First-principles data

We ran DFT (r2SCAN) on an oxygen divacancy in bromellite (beryllium oxide) (charge state 0) (remark: leaves out electrons in basins with no nucleus) and found that its Bader charge of Be (one atom 0.9 Å from the defect's centre) is 1.26 e, its Bader charge of Be (one atom 1.7 Å from the defect's centre) is 1.59 e, its Bader charge of Be (mean over 2 atoms 2.1 Å from the defect's centre) is 1.62 e, its Bader charge of O (mean over 2 atoms 2.3 Å from the defect's centre) is -1.75 e, its Bader charge of Be (mean over 2 atoms 2.6 Å from the defect's centre) is 1.63 e and its Bader charge of Be (one atom 2.8 Å from the defect's centre) is 1.63 e.